Relaxed structures from a DFT study of the asymmetric 48.2° grain boundary (5 -7 1)/(-1 -1 1) (Σ15) in fcc Cu

They can include metastable forms and reference structures, such as a clean host or a free molecule. Learned potentials proposed many of the starting structures, and made any amorphous part.

A form of the boundary (Cu156), relaxed in r2SCAN:
156
Lattice="6.6894 0 0.0048 -2.8669 8.276 -0.0021 2.0186 2.5047 32.6796" pbc="T T T"
Cu 2.628 2.069 0
Cu 1.218 6.207 -0.002
Cu -0.244 4.166 0.404
Cu -1.677 8.304 0.404
Cu 5.022 2.123 0.843
Cu 3.589 6.261 0.843
Cu 2.149 4.22 1.239
Cu 0.716 8.358 1.239
Cu 0.712 2.181 1.627
Cu -0.722 6.319 1.627
Cu 4.543 4.277 2.091
Cu 3.11 8.415 2.091
Cu 3.113 2.233 2.465
Cu 1.679 6.371 2.464
Cu 0.229 4.336 2.89
Cu -1.204 8.473 2.89
Cu 5.512 2.29 3.335
Cu 4.079 6.428 3.334
Cu 2.617 4.385 3.711
Cu 1.183 8.523 3.711
Cu 1.184 2.344 4.061
Cu -0.25 6.482 4.061
Cu 5.034 4.447 4.616
Cu 3.601 8.584 4.615
Cu 3.64 2.419 4.919
Cu 2.206 6.557 4.918
Cu 0.666 4.501 5.413
Cu -0.766 8.639 5.413
Cu 5.997 2.436 5.899
Cu 4.563 6.575 5.899
Cu 4.51 0.469 6.126
Cu 3.076 4.608 6.124
Cu 1.757 2.551 6.36
Cu 0.324 6.689 6.359
Cu 5.347 4.451 7.382
Cu 3.914 8.588 7.385
Cu 2.523 0.942 7.995
Cu 1.09 5.08 7.995
Cu 4.852 1.872 8.092
Cu 3.418 6.01 8.092
Cu 0.409 2.728 8.212
Cu 2.999 3.461 8.22
Cu -1.023 6.865 8.212
Cu 1.564 7.599 8.22
Cu 1.02 1.231 10.068
Cu 3.911 4.589 10.147
Cu -0.413 5.369 10.068
Cu 2.477 8.727 10.148
Cu 3.403 2.053 10.167
Cu 5.753 2.935 10.182
Cu 1.494 3.732 10.18
Cu 1.97 6.191 10.167
Cu 4.32 7.073 10.182
Cu 0.06 7.87 10.181
Cu 6.282 1.533 12.199
Cu 1.968 2.347 12.21
Cu 4.349 3.187 12.22
Cu 0.058 4.021 12.207
Cu 2.455 4.835 12.224
Cu 4.849 5.671 12.199
Cu 0.535 6.485 12.21
Cu 2.916 7.325 12.221
Cu -1.376 8.159 12.208
Cu 1.022 8.973 12.224
Cu 4.844 1.806 14.273
Cu 0.54 2.635 14.271
Cu 2.926 3.457 14.281
Cu 5.318 4.29 14.272
Cu 1.019 5.116 14.277
Cu 3.411 5.944 14.273
Cu -0.894 6.773 14.271
Cu 1.493 7.595 14.281
Cu 3.884 8.428 14.272
Cu -0.415 9.253 14.277
Cu 1.021 1.252 16.339
Cu 3.411 2.079 16.341
Cu 5.801 2.908 16.337
Cu 1.498 3.734 16.341
Cu 3.887 4.563 16.337
Cu -0.412 5.39 16.339
Cu 1.978 6.217 16.341
Cu 4.367 7.046 16.337
Cu 0.064 7.872 16.341
Cu 2.453 8.701 16.337
Cu 6.279 1.527 18.401
Cu 1.98 2.352 18.406
Cu 4.372 3.185 18.397
Cu 6.758 4.008 18.407
Cu 2.454 4.836 18.405
Cu 4.846 5.665 18.401
Cu 0.547 6.49 18.406
Cu 2.938 7.323 18.397
Cu 5.325 8.146 18.407
Cu 1.02 8.974 18.405
Cu 4.843 1.807 20.454
Cu 7.24 2.621 20.471
Cu 2.949 3.456 20.458
Cu 5.33 4.295 20.468
Cu 1.016 5.11 20.479
Cu 3.409 5.945 20.454
Cu 5.807 6.759 20.471
Cu 1.515 7.594 20.458
Cu 3.897 8.433 20.468
Cu -0.417 9.248 20.479
Cu 3.388 2.053 22.531
Cu 5.804 2.91 22.498
Cu 1.545 3.708 22.497
Cu 3.895 4.589 22.511
Cu 1.954 6.191 22.531
Cu 4.37 7.048 22.498
Cu 0.112 7.846 22.496
Cu 2.461 8.727 22.511
Cu 6.278 5.411 22.61
Cu 4.845 9.549 22.61
Cu 4.3 3.181 24.458
Cu 6.888 3.915 24.466
Cu 2.866 7.319 24.458
Cu 5.455 8.052 24.466
Cu 2.446 4.77 24.586
Cu 1.013 8.909 24.586
Cu 4.774 5.7 24.683
Cu 3.341 9.838 24.683
Cu 1.951 2.192 25.293
Cu 0.517 6.33 25.296
Cu 5.541 4.092 26.319
Cu 4.108 8.229 26.319
Cu 4.221 2.035 26.554
Cu 2.789 6.172 26.555
Cu 1.302 4.205 26.78
Cu -0.132 8.344 26.78
Cu 6.631 2.141 27.265
Cu 5.198 6.279 27.265
Cu 3.658 4.223 27.761
Cu 2.225 8.361 27.759
Cu 2.264 2.196 28.063
Cu 0.831 6.334 28.063
Cu 6.115 4.298 28.617
Cu 4.681 8.436 28.617
Cu 4.681 2.258 28.967
Cu 3.248 6.396 28.967
Cu 1.786 4.352 29.344
Cu 0.352 8.49 29.343
Cu 7.068 2.307 29.788
Cu 5.635 6.445 29.788
Cu 4.185 4.409 30.214
Cu 2.751 8.547 30.213
Cu 2.755 2.366 30.587
Cu 1.322 6.504 30.587
Cu 6.586 4.462 31.051
Cu 5.153 8.6 31.051
Cu 5.149 2.423 31.44
Cu 3.715 6.561 31.44
Cu 2.276 4.519 31.835
Cu 0.842 8.657 31.835
Cu 7.542 2.476 32.274
Cu 6.108 6.614 32.274

A form of the boundary (Cu144), relaxed in r2SCAN:
144
Lattice="6.6894 0 -0.0026 -2.8669 8.276 -0.0065 -2.8918 2.3548 30.2381" pbc="T T T"
Cu 2.621 2.072 0.037
Cu -0.24 4.165 0.41
Cu -1.678 8.306 0.409
Cu 3.595 6.257 0.804
Cu 5.013 2.125 0.868
Cu 2.15 4.219 1.236
Cu 0.713 8.364 1.234
Cu -0.71 6.315 1.596
Cu 0.705 2.182 1.675
Cu 4.552 4.274 2.079
Cu 3.102 8.412 2.081
Cu 1.682 6.371 2.415
Cu 3.103 2.248 2.523
Cu 0.239 4.318 2.908
Cu -1.199 8.484 2.888
Cu 4.103 6.415 3.278
Cu 5.476 2.292 3.362
Cu 2.625 4.383 3.692
Cu 1.16 8.551 3.698
Cu -0.235 6.472 4.01
Cu 1.207 2.36 4.159
Cu -1.644 4.44 4.61
Cu -3.054 8.582 4.556
Cu 2.229 6.585 4.811
Cu 3.522 2.478 5.131
Cu 2.099 0.426 5.428
Cu 0.715 4.429 5.463
Cu -0.67 2.429 5.787
Cu -2.07 6.607 5.815
Cu 4.571 0.476 6.044
Cu 3.067 4.719 6.053
Cu 0.391 6.7 6.261
Cu -1.219 4.474 7.329
Cu -2.691 8.585 7.329
Cu 0.757 2.749 7.739
Cu 2.676 1.035 7.757
Cu 5.047 1.915 7.948
Cu 1.213 5.143 7.902
Cu 3.15 3.446 7.977
Cu 3.533 6.052 7.998
Cu -0.925 6.962 8.097
Cu 1.663 7.63 8.106
Cu 1.166 1.285 9.784
Cu -0.704 3.005 9.887
Cu 1.664 3.762 9.942
Cu 4.073 4.611 9.942
Cu -0.273 5.448 9.924
Cu 3.576 2.098 9.965
Cu 2.105 6.238 10.044
Cu 0.195 7.94 10.039
Cu 2.631 8.776 9.986
Cu -2.242 7.122 10.058
Cu -0.238 1.593 11.981
Cu 2.133 2.392 11.989
Cu 4.538 3.228 11.99
Cu 0.23 4.069 11.991
Cu 2.618 4.87 12.034
Cu -1.697 5.715 12.03
Cu -1.233 8.22 12.037
Cu 0.675 6.541 12.06
Cu 3.057 7.377 12.074
Cu 1.179 9.028 12.05
Cu 5.01 1.855 14.075
Cu 0.709 2.683 14.06
Cu 3.1 3.498 14.068
Cu -1.206 4.335 14.066
Cu 1.177 5.161 14.092
Cu 3.559 5.992 14.104
Cu -0.752 6.825 14.104
Cu 1.638 7.646 14.119
Cu -2.656 8.484 14.095
Cu -0.259 9.302 14.092
Cu 1.178 1.301 16.147
Cu 3.575 2.119 16.144
Cu -0.719 2.957 16.12
Cu 1.671 3.778 16.135
Cu -2.64 4.611 16.136
Cu -0.258 5.442 16.147
Cu 2.125 6.268 16.173
Cu -2.181 7.105 16.171
Cu 0.21 7.92 16.18
Cu -4.091 8.748 16.164
Cu -0.26 1.575 18.189
Cu 2.152 2.383 18.203
Cu -2.139 3.226 18.165
Cu 0.244 4.062 18.179
Cu 2.616 4.888 18.209
Cu -1.699 5.733 18.205
Cu 0.689 6.534 18.248
Cu -3.619 7.375 18.249
Cu -1.215 8.211 18.25
Cu 1.157 9.01 18.258
Cu 0.724 2.664 20.2
Cu 3.161 3.481 20.181
Cu -1.186 4.365 20.195
Cu -1.712 1.827 20.253
Cu 1.192 5.155 20.315
Cu -3.154 5.992 20.297
Cu -0.746 6.841 20.297
Cu -2.657 8.505 20.274
Cu 1.622 7.598 20.352
Cu -0.247 9.318 20.455
Cu -0.744 2.973 22.133
Cu 1.844 3.641 22.142
Cu -2.614 4.551 22.241
Cu -0.294 5.46 22.337
Cu -2.232 7.157 22.262
Cu -4.128 8.688 22.291
Cu 0.162 7.854 22.5
Cu -1.757 9.568 22.482
Cu 3.61 2.018 22.91
Cu 2.138 6.129 22.91
Cu 0.528 3.903 23.979
Cu -2.148 5.884 24.186
Cu -3.652 10.127 24.196
Cu 2.989 3.996 24.424
Cu 1.589 8.174 24.453
Cu 0.204 6.174 24.776
Cu -1.18 10.177 24.811
Cu -2.603 8.126 25.108
Cu -1.31 4.018 25.428
Cu 2.563 6.163 25.629
Cu 3.973 2.021 25.683
Cu -0.288 8.244 26.08
Cu 1.154 4.131 26.229
Cu -1.706 6.22 26.547
Cu -3.108 10.329 26.535
Cu -4.557 8.312 26.877
Cu -3.184 4.188 26.961
Cu 0.68 6.285 27.331
Cu -0.749 10.395 27.344
Cu -2.184 8.355 27.717
Cu -0.763 4.232 27.824
Cu -3.633 6.329 28.16
Cu -5.05 10.468 28.152
Cu 1.629 4.288 28.643
Cu 0.213 8.421 28.564
Cu -1.231 6.385 29.003
Cu -2.661 10.515 28.999
Cu -2.676 4.346 29.435
Cu -4.094 8.478 29.371
Cu 1.159 6.438 29.829
Cu -0.27 10.573 29.823
Cu -1.702 8.531 30.202

A form of the boundary (Cu142), relaxed in r2SCAN:
142
Lattice="6.6894 0 0.0026 -2.8669 8.276 -0.0018 1.9636 3.3775 29.8507" pbc="T T T"
Cu 5.226 1.049 0.167
Cu 3.793 5.187 0.167
Cu 2.387 3.139 0.544
Cu 0.954 7.277 0.544
Cu 0.967 1.107 1.128
Cu -0.467 5.245 1.128
Cu 4.817 3.217 1.365
Cu 3.384 7.355 1.365
Cu 3.289 1.159 1.93
Cu 1.856 5.297 1.93
Cu 0.493 3.235 2.388
Cu -0.941 7.372 2.388
Cu 5.691 1.272 2.594
Cu 4.258 5.41 2.595
Cu 2.952 3.348 2.844
Cu 1.519 7.486 2.844
Cu 1.26 1.098 3.868
Cu -0.173 5.236 3.868
Cu 3.674 1.751 4.509
Cu 2.241 5.888 4.509
Cu 6.013 2.679 4.573
Cu 4.58 6.817 4.573
Cu 1.593 3.5 4.701
Cu 4.168 4.284 4.707
Cu 0.16 7.638 4.701
Cu 2.735 8.422 4.707
Cu 2.649 0.754 6.644
Cu 1.215 4.892 6.644
Cu 5.047 1.567 6.657
Cu 0.737 2.353 6.656
Cu 3.132 3.199 6.654
Cu 5.571 4.038 6.662
Cu 3.613 5.705 6.657
Cu -0.697 6.491 6.655
Cu 1.699 7.337 6.654
Cu 4.138 8.176 6.662
Cu 1.23 1.005 8.728
Cu 3.616 1.829 8.726
Cu 6.007 2.654 8.732
Cu 1.703 3.485 8.712
Cu 4.1 4.313 8.717
Cu -0.204 5.143 8.728
Cu 2.183 5.967 8.726
Cu 4.573 6.792 8.732
Cu 0.269 7.623 8.712
Cu 2.667 8.451 8.717
Cu 5.048 1.551 10.796
Cu 0.749 2.381 10.802
Cu 3.136 3.21 10.788
Cu 5.529 4.035 10.795
Cu 1.226 4.86 10.793
Cu 3.614 5.689 10.796
Cu -0.685 6.52 10.802
Cu 1.702 7.348 10.788
Cu 4.095 8.173 10.795
Cu -0.208 8.997 10.793
Cu 3.614 1.828 12.859
Cu 6.003 2.654 12.866
Cu 1.705 3.483 12.863
Cu 4.094 4.308 12.859
Cu -0.206 5.136 12.863
Cu 2.18 5.966 12.859
Cu 4.569 6.792 12.866
Cu 0.271 7.621 12.863
Cu 2.661 8.446 12.859
Cu -1.639 9.274 12.863
Cu 2.182 2.102 14.926
Cu 4.569 2.928 14.928
Cu 0.271 3.756 14.923
Cu 2.662 4.585 14.923
Cu 5.049 5.411 14.924
Cu 0.748 6.24 14.926
Cu 3.136 7.066 14.928
Cu -1.163 7.894 14.925
Cu 1.228 8.723 14.923
Cu 3.616 9.549 14.924
Cu 7.437 2.377 16.987
Cu 3.137 3.205 16.991
Cu 5.526 4.03 16.987
Cu 1.228 4.859 16.984
Cu 3.618 5.685 16.991
Cu 6.003 6.515 16.987
Cu 1.704 7.343 16.991
Cu 4.093 8.168 16.987
Cu -0.206 8.997 16.984
Cu 2.184 9.823 16.991
Cu 6.482 5.131 19.048
Cu 5.049 9.269 19.048
Cu 6.005 2.653 19.057
Cu 1.703 3.478 19.055
Cu 4.095 4.303 19.062
Cu 2.183 5.961 19.054
Cu 4.572 6.791 19.057
Cu 0.269 7.616 19.055
Cu 2.662 8.441 19.062
Cu 0.75 10.099 19.054
Cu 3.131 3.199 21.133
Cu 5.528 4.028 21.139
Cu 1.224 4.859 21.118
Cu 3.615 5.684 21.124
Cu 6.001 6.508 21.122
Cu 1.697 7.337 21.133
Cu 4.095 8.166 21.139
Cu -0.209 8.997 21.118
Cu 2.181 9.822 21.124
Cu 4.568 10.646 21.122
Cu 1.66 3.475 23.188
Cu 4.098 4.314 23.196
Cu 6.494 5.16 23.195
Cu 2.184 5.946 23.193
Cu 4.582 6.758 23.206
Cu 0.227 7.613 23.189
Cu 2.665 8.452 23.196
Cu 5.061 9.297 23.195
Cu 0.751 10.084 23.193
Cu 3.149 10.896 23.206
Cu 3.063 3.229 25.143
Cu 5.638 4.013 25.149
Cu 1.629 7.367 25.143
Cu 4.204 8.151 25.149
Cu 1.218 4.834 25.277
Cu 3.557 5.762 25.341
Cu -0.216 8.972 25.277
Cu 2.123 9.9 25.341
Cu 5.97 6.414 25.982
Cu 4.537 10.552 25.982
Cu 4.279 4.165 27.006
Cu 2.845 8.303 27.006
Cu 1.54 6.241 27.256
Cu 0.107 10.379 27.256
Cu 6.738 4.278 27.462
Cu 5.305 8.416 27.462
Cu 3.942 6.354 27.92
Cu 2.508 10.492 27.92
Cu 2.414 4.295 28.486
Cu 0.98 8.433 28.486
Cu 6.264 6.406 28.722
Cu 4.831 10.544 28.722
Cu 4.843 4.374 29.306
Cu 3.41 8.512 29.306
Cu 2.005 6.463 29.683
Cu 0.571 10.602 29.683

A form of the boundary (Cu144), relaxed in r2SCAN:
144
Lattice="6.6894 0 -0.0011 -2.8669 8.276 -0.0042 0.3693 4.3009 30.3018" pbc="T T T"
Cu 5.239 1.059 0.217
Cu 3.83 5.182 0.171
Cu 2.374 3.15 0.635
Cu 0.969 7.276 0.564
Cu -0.459 5.236 1.032
Cu 0.941 1.105 1.08
Cu 3.355 7.335 1.38
Cu 4.769 3.213 1.474
Cu 3.334 1.177 1.888
Cu 1.918 5.282 1.865
Cu -0.914 7.379 2.25
Cu 0.458 3.257 2.331
Cu 4.3 5.348 2.642
Cu 5.688 1.24 2.683
Cu 1.435 7.434 2.973
Cu 2.876 3.331 3.123
Cu 1.477 1.272 3.543
Cu 0.036 5.404 3.567
Cu 3.899 7.543 3.783
Cu 5.204 3.438 4.068
Cu 3.751 1.419 4.436
Cu 2.389 5.404 4.426
Cu 1.01 3.39 4.768
Cu -0.407 7.576 4.789
Cu 6.236 1.449 5.02
Cu 4.75 5.662 5.006
Cu 2.05 7.688 5.216
Cu 0.425 5.411 6.262
Cu 1.825 1.248 6.357
Cu 4.297 1.975 6.794
Cu 2.389 3.684 6.76
Cu -0.026 2.899 6.925
Cu 2.853 6.106 6.855
Cu 4.771 4.426 6.966
Cu -1.506 6.986 6.965
Cu 0.745 7.842 7.072
Cu 3.321 8.589 7.079
Cu 1.4 2.541 8.878
Cu 3.756 3.376 8.923
Cu 1.824 5.027 8.86
Cu 5.678 1.755 8.981
Cu -0.516 4.22 8.968
Cu 4.224 5.86 8.975
Cu -0.074 6.66 9
Cu 2.312 7.498 9.004
Cu -1.924 8.363 8.999
Cu 0.419 9.222 8.984
Cu 4.247 2.015 11.035
Cu -0.039 2.83 11.014
Cu 2.334 3.661 10.979
Cu 4.727 4.483 11.021
Cu 0.43 5.311 11.02
Cu 2.798 6.126 11.024
Cu -1.501 6.963 11.045
Cu 0.886 7.806 11.037
Cu 3.284 8.626 11.038
Cu -1.014 9.468 11.034
Cu 2.811 2.287 13.085
Cu 5.209 3.107 13.085
Cu 0.907 3.935 13.074
Cu 3.29 4.757 13.079
Cu -1.008 5.588 13.091
Cu 1.373 6.42 13.088
Cu 3.759 7.241 13.093
Cu -0.542 8.077 13.093
Cu 1.849 8.902 13.098
Cu -2.448 9.73 13.094
Cu 1.378 2.557 15.148
Cu 3.772 3.381 15.148
Cu -0.528 4.211 15.148
Cu 1.857 5.04 15.145
Cu 4.244 5.863 15.149
Cu -0.058 6.697 15.155
Cu 2.33 7.52 15.159
Cu 4.715 8.349 15.156
Cu 0.415 9.179 15.156
Cu 2.809 10.002 15.157
Cu 6.635 2.83 17.21
Cu 2.338 3.657 17.206
Cu 4.729 4.483 17.211
Cu 0.428 5.318 17.212
Cu 2.814 6.139 17.216
Cu 5.195 6.971 17.214
Cu 0.897 7.802 17.225
Cu 3.28 8.624 17.23
Cu -1.022 9.453 17.219
Cu 1.376 10.273 17.22
Cu 5.201 3.092 19.27
Cu 0.903 3.934 19.266
Cu 3.301 4.754 19.267
Cu 5.688 5.596 19.26
Cu 1.389 6.433 19.28
Cu 3.757 7.249 19.285
Cu -0.54 8.077 19.283
Cu 1.853 8.899 19.325
Cu 4.226 9.73 19.29
Cu -0.06 10.545 19.269
Cu 3.768 3.338 21.32
Cu 6.111 4.196 21.306
Cu 1.875 5.062 21.301
Cu 4.26 5.9 21.305
Cu -0.037 6.699 21.329
Cu 4.703 8.34 21.336
Cu -1.491 10.805 21.323
Cu 2.363 7.533 21.444
Cu 0.431 9.184 21.382
Cu 2.787 10.018 21.427
Cu 0.866 3.97 23.226
Cu 3.442 4.717 23.233
Cu 5.693 5.574 23.339
Cu -0.584 8.134 23.338
Cu 1.334 6.454 23.449
Cu 4.213 9.661 23.38
Cu 1.798 8.876 23.544
Cu -0.11 10.584 23.51
Cu 2.361 11.312 23.947
Cu 3.762 7.148 24.043
Cu 2.136 4.872 25.088
Cu -0.563 6.898 25.298
Cu -2.049 11.111 25.284
Cu 4.594 4.984 25.515
Cu 3.177 9.169 25.536
Cu 1.798 7.156 25.879
Cu 0.435 11.141 25.868
Cu -1.017 9.122 26.236
Cu 0.288 5.016 26.521
Cu 4.151 7.156 26.738
Cu 2.71 11.288 26.762
Cu 1.311 9.228 27.181
Cu 2.752 5.126 27.331
Cu -1.501 11.32 27.622
Cu -0.114 7.212 27.663
Cu 3.729 9.302 27.973
Cu 5.101 5.181 28.054
Cu 2.269 7.277 28.439
Cu 0.852 11.382 28.416
Cu -0.583 9.347 28.83
Cu 0.832 5.225 28.924
Cu 3.245 11.454 29.225
Cu 4.645 7.324 29.272
Cu 3.218 5.284 29.74
Cu 1.813 9.41 29.669
Cu 0.357 7.377 30.133
Cu -1.052 11.5 30.088

A form of the boundary (Cu144), relaxed in r2SCAN:
144
Lattice="6.6894 0 0.0014 -2.8669 8.276 -0.0064 -0.5327 -4.563 30.2678" pbc="T T T"
Cu 3.85 5.192 0.156
Cu 5.242 1.033 0.271
Cu 2.381 3.138 0.647
Cu 0.925 7.287 0.552
Cu -0.504 5.236 0.892
Cu 0.976 1.11 1.041
Cu 3.407 7.334 1.434
Cu 4.805 3.2 1.568
Cu 1.988 5.341 1.729
Cu 3.283 1.234 2.058
Cu -0.996 7.449 2.287
Cu 0.477 3.173 2.382
Cu 5.795 1.169 2.685
Cu 4.364 5.374 2.715
Cu 1.465 7.497 2.91
Cu 2.819 3.481 2.983
Cu 0.13 5.447 3.148
Cu 5.224 3.227 4.248
Cu 3.758 7.347 4.218
Cu 2.426 -0.209 4.634
Cu 0.506 1.51 4.652
Cu 4.794 0.666 4.836
Cu 0.968 3.905 4.806
Cu 2.901 2.197 4.89
Cu 3.291 4.818 4.908
Cu -1.168 5.721 4.995
Cu 1.413 6.389 4.99
Cu 0.924 0.04 6.682
Cu -0.957 1.756 6.788
Cu 1.413 2.519 6.848
Cu 3.824 3.366 6.848
Cu -0.521 4.201 6.823
Cu 5.255 -0.748 6.876
Cu 3.33 0.85 6.868
Cu 1.859 4.998 6.941
Cu -0.046 6.694 6.932
Cu -2.482 5.877 6.959
Cu 1.394 -1.302 8.935
Cu 3.804 -0.492 8.949
Cu -0.487 0.346 8.885
Cu 1.882 1.149 8.898
Cu 4.284 1.984 8.901
Cu -0.022 2.822 8.898
Cu 2.368 3.627 8.938
Cu -1.94 4.466 8.936
Cu 0.433 5.294 8.959
Cu 2.817 6.132 8.973
Cu 2.838 -1.597 11.011
Cu 5.234 -0.762 11.01
Cu 0.926 0.06 10.996
Cu 3.315 0.888 10.991
Cu -0.982 1.71 10.981
Cu 1.4 2.533 10.993
Cu 3.796 3.361 11.001
Cu -0.508 4.186 11.005
Cu 1.882 5.015 11.015
Cu -2.414 5.849 11.009
Cu 1.406 -1.323 13.071
Cu 3.796 -0.496 13.07
Cu -0.502 0.333 13.068
Cu 1.888 1.157 13.065
Cu 4.276 1.983 13.064
Cu -0.027 2.811 13.066
Cu 2.363 3.636 13.069
Cu -1.938 4.467 13.07
Cu 0.449 5.294 13.074
Cu 2.84 6.124 13.072
Cu 4.277 -1.878 15.133
Cu -0.024 -1.049 15.133
Cu 2.365 -0.222 15.133
Cu 4.755 0.605 15.133
Cu 0.454 1.433 15.131
Cu 2.842 2.259 15.133
Cu -1.459 3.087 15.132
Cu 0.932 3.914 15.132
Cu 3.321 4.741 15.132
Cu -0.98 5.57 15.132
Cu 0.456 -2.432 17.192
Cu 2.847 -1.602 17.191
Cu 5.235 -0.775 17.195
Cu 0.933 0.056 17.196
Cu 3.323 0.881 17.198
Cu -0.98 1.709 17.2
Cu 1.409 2.535 17.199
Cu 3.798 3.359 17.197
Cu -0.5 4.188 17.194
Cu 1.89 5.015 17.193
Cu 1.414 -1.323 19.249
Cu 5.71 -2.157 19.256
Cu 3.805 -0.494 19.26
Cu -0.5 0.331 19.264
Cu 1.896 1.159 19.271
Cu 4.279 1.982 19.284
Cu -0.019 2.804 19.274
Cu 2.37 3.632 19.269
Cu -1.937 4.454 19.255
Cu 0.458 5.289 19.254
Cu 0.479 -2.44 21.292
Cu 2.863 -1.602 21.306
Cu 5.237 -0.774 21.329
Cu 0.928 0.065 21.326
Cu -0.507 4.184 21.316
Cu 1.902 4.995 21.33
Cu 3.318 0.87 21.367
Cu -0.987 1.708 21.363
Cu 1.415 2.543 21.367
Cu 3.784 3.346 21.38
Cu 3.342 -3.002 23.333
Cu 5.778 -2.185 23.306
Cu 1.437 -1.306 23.324
Cu 3.817 -0.509 23.442
Cu -0.527 0.326 23.417
Cu 1.883 1.173 23.417
Cu -0.033 2.842 23.397
Cu -1.959 4.44 23.389
Cu 4.253 1.936 23.476
Cu 2.373 3.652 23.583
Cu 1.884 -2.697 25.275
Cu 4.465 -2.029 25.27
Cu 0.006 -1.126 25.356
Cu 0.395 1.495 25.375
Cu -1.498 3.026 25.429
Cu 2.328 -0.213 25.459
Cu 2.791 2.182 25.612
Cu 0.87 3.901 25.631
Cu -0.461 -3.655 26.047
Cu -1.928 0.465 26.017
Cu 3.166 -1.755 27.116
Cu 0.477 0.211 27.282
Cu 1.831 -3.805 27.355
Cu -1.068 -1.682 27.549
Cu -2.499 2.523 27.579
Cu 2.82 0.519 27.883
Cu 4.292 -3.757 27.978
Cu 0.013 2.458 28.207
Cu 1.308 -1.649 28.536
Cu -1.509 0.492 28.697
Cu -0.111 -3.642 28.83
Cu 2.32 2.582 29.224
Cu 3.8 -1.544 29.372
Cu 0.915 0.554 29.618
Cu 2.371 -3.595 29.713
Cu -1.946 2.659 29.994
Cu -0.554 -1.5 30.109
